[r2SCAN+rVV10] OH-covered bixbyite In2O3(111), bridging OH site density 3.4 per nm², reaction O-H* + O-GaMe2* → (O)2GaMe* + CH4 (later ligand exchange; following O-H* + GaMe3 → O-GaMe2* + CH4; the grafted Ga is bonded to one O and one OH of the surface), 1.78 nm² supercell (remark: may be largely strain): zero-point correction to the reaction energy (to the separated products) = -0.07 eV